{"formula": "SrCaAg", "sg": "C2/m", "xc": "PBEsol", "bulk elastic modulus [GPa]": 24}
{"formula": "Ta3WMo2", "sg": "Cmmm", "xc": "PET-OMAD-S (machine-learned potential)", "bulk elastic modulus [GPa]": 224}
{"formula": "Cs2InBr5", "sg": "I4mm", "xc": "SG4", "bulk elastic modulus [GPa]": 8}
{"formula": "MnCo2Ni4Pt", "sg": "Fmm2", "xc": "MACE-MPA-0 (machine-learned potential)", "bulk elastic modulus [GPa]": 188}